Calculated properties

Formula; System; Theory; Remark; Average ion-clamped dielectric constant ε_∞
m-phase HfO₂ (P21/c) containing aluminum at 6.25% and phosphorus at 6.25% of all cations; cell and ions relaxed to zero stress, single Hf₂₈Al₂P₂O₆₄ SQS cell; GGA-PBEsol; not checked against measurements; 4.72
t-phase (P42/nmc) HfO₂ with Al and Ce dopants on 6.25% and 3.12% of the cation sites and compensating vacancies on 1.56% of the O sublattice; cell and ions relaxed to zero stress, single Hf₂₉Al₂CeO₆₃ SQS cell; LDA; "not checked against measurements; the tetragonal cell is distorted, and is tetragonal only on average"; 5.13
monoclinic (P21/c) Hf0.5Zr0.5O2 with Al on 6.25% of the cation sites, Y on 6.25% of the cation sites and compensating vacancies on 3.12% of the O sites; stress-free, one quasi-random Hf14Zr14Al2Y2O62 cell; r2SCAN+rVV10; not checked against measurements; 4.54
Nd-doped tetragonal (P42/nmc) ZrO₂ with Nd on 6.25% of cation sites and compensating vacancies on 1.56% of O sites; cell and ions relaxed to zero stress, single Zr₃₀Nd₂O₆₃ SQS cell; r²SCAN; "not checked against measurements; the cell is held, and may deform if free"; 5.02
P42/nmc tetragonal HfO₂ containing 3.12% silicon and 3.12% titanium on the metal sites; cell and ions relaxed to zero stress, single Hf₃₀SiTiO₆₄ SQS cell; GGA-PBEsol; "not checked against measurements; the tetragonal cell is distorted, and is tetragonal only on average"; 5.15
P42/nmc tetragonal HfO₂ containing 6.25% lanthanum and 3.12% molybdenum on the metal sites; cell and ions relaxed to zero stress, single Hf₂₉La₂MoO₆₄ SQS cell; r2SCAN+rVV10; "not checked against measurements; the tetragonal cell is distorted, and is tetragonal only on average"; 4.84
monoclinic (P21/c) Hf0.5Zr0.5O2 with Al on 6.25% of the cation sites, Ce on 3.12% of the cation sites and compensating vacancies on 1.56% of the O sites; stress-free, one quasi-random Zr15Hf14Al2CeO63 cell; r²SCAN; not checked against measurements; 4.69
polar orthorhombic (Pca21) HfO2 with W on 6.25% of the cation sites and compensating vacancies on 3.12% of the cation sites; stress-free, one quasi-random Hf29W2O64 cell; r2SCAN+rVV10; not checked against measurements; 4.85
Gd-doped polar orthorhombic ZrO₂ (Pca2₁) with Gd on 12.5% of cation sites and charge-compensating vacancies on 3.12% of O sites; cell and ions relaxed to zero stress, single Zr₂₈Gd₄O₆₂ SQS cell; GGA-PBEsol; "not checked against measurements; a more distorted form of the stress-free polar phase is lower"; 5.31
monoclinic (P21/c) ZrO2 with Gd on 6.25% of the cation sites, Sc on 6.25% of the cation sites and compensating vacancies on 3.12% of the O sites; stress-free, one quasi-random Zr28Gd2Sc2O62 cell; LDA; not checked against measurements; 5.14
tetragonal (P42/nmc) Hf0.5Zr0.5O2 with Cr on 12.5% of the cation sites and compensating vacancies on 3.12% of the O sites; stress-free, one quasi-random Hf14Zr14Cr4O62 cell; r2SCAN+rVV10; "not checked against measurements; the tetragonal cell is distorted, and is tetragonal only on average"; 5.01
t-phase HfO₂ (space group P42/nmc) with 6.25 cation% Si; lattice-matched to the polar phase's (001) plane under +2% biaxial strain, own minimum-energy orientation, cation disorder from a single Hf₃₀Si₂O₆₄ SQS; r2SCAN+rVV10; "not checked against measurements; the tetragonal cell is distorted, and is tetragonal only on average"; 4.54
HfO₂:Y (12.5 cat%) in the monoclinic P21/c phase with compensating V_O on 3.12% of sites; cell and ions relaxed to zero stress, single Hf₂₈Y₄O₆₂ SQS cell; r²SCAN; not checked against measurements; 4.42
Gd-doped tetragonal (P42/nmc) Hf₀.₅Zr₀.₅O₂ with Gd on 12.5% of cation sites and compensating vacancies on 3.12% of O sites; lattice-matched to the polar phase's (001) plane under 0% biaxial strain, own minimum-energy orientation, cation disorder from a single Hf₁₄Zr₁₄Gd₄O₆₂ SQS; LDA; "not checked against measurements; the tetragonal cell is distorted, and is tetragonal only on average"; 5.24
tetragonal (P42/nmc) Hf0.5Zr0.5O2 with Y on 12.5% of the cation sites, Ti on 6.25% of the cation sites and compensating vacancies on 3.12% of the O sites; stress-free, one quasi-random Hf13Zr13Y4Ti2O62 cell; LDA; not checked against measurements; 5.28
t-phase (P42/nmc) Hf₀.₅Zr₀.₅O₂ with La and Ti dopants on 6.25% and 3.12% of the cation sites and compensating vacancies on 1.56% of the O sublattice; cell and ions relaxed to zero stress, single Zr₁₅Hf₁₄La₂TiO₆₃ SQS cell; GGA-PBEsol; "not checked against measurements; the tetragonal cell is distorted, and is tetragonal only on average"; 5.34
Gd-doped tetragonal (P42/nmc) ZrO₂ with Gd on 6.25% of cation sites and compensating vacancies on 1.56% of O sites; lattice-matched to the polar phase's (111) plane under -3% biaxial strain, own minimum-energy orientation, cation disorder from a single Zr₃₀Gd₂O₆₃ SQS; GGA-PBEsol; "not checked against measurements; the tetragonal cell is distorted, and is tetragonal only on average"; 5.29
polar orthorhombic (Pca21) Hf0.5Zr0.5O2 with Er on 12.5% of the cation sites and compensating vacancies on 3.12% of the O sites; stress-free, one quasi-random Hf14Zr14Er4O62 cell; r2SCAN+rVV10; not checked against measurements; 4.74
polar orthorhombic (Pca21) Hf₀.₅Zr₀.₅O₂ with N on 9.38% of the anion sites and compensating vacancies on 4.69% of the O sites; cell and ions relaxed to zero stress, single Hf₁₆Zr₁₆O₅₅N₆ SQS cell; HSE; "not checked against measurements; the polar phase is strongly distorted; a more distorted form of the stress-free polar phase is lower"; 4.79
t-phase Hf₀.₅Zr₀.₅O₂ (space group P42/nmc) with 6.25 cation% Si; lattice-matched to the polar phase's (111) plane under +3% biaxial strain, own minimum-energy orientation, cation disorder from a single Hf₁₅Zr₁₅Si₂O₆₄ SQS; r²SCAN; "not checked against measurements; the tetragonal cell is distorted, and is tetragonal only on average"; 4.72
monoclinic (P21/c) HfO2 with Eu on 12.5% of the cation sites and compensating vacancies on 3.12% of the O sites; stress-free, one quasi-random Hf28Eu4O62 cell; r²SCAN; not checked against measurements; 4.46
P21/c Hf₀.₅Zr₀.₅O₂ co-doped with 6.25% Y and 3.12% Ti on the cation sublattice, charge-compensated by vacancies on 1.56% of O sites; cell and ions relaxed to zero stress, single Zr₁₅Hf₁₄Y₂TiO₆₃ SQS cell; r²SCAN; not checked against measurements; 4.67
polar Pca2₁ phase of HfO₂ with 3.12 cat.% Lu and 3.12 cat.% Nb; cell and ions relaxed to zero stress, single Hf₃₀LuNbO₆₄ SQS cell; r2SCAN+rVV10; not checked against measurements; 4.78
tetragonal (P42/nmc) ZrO2 with Y on 12.5% of the cation sites, Ce on 6.25% of the cation sites and compensating vacancies on 3.12% of the O sites; stress-free, one quasi-random Zr26Y4Ce2O62 cell; r²SCAN; "not checked against measurements; the tetragonal cell is distorted, and is tetragonal only on average"; 5.03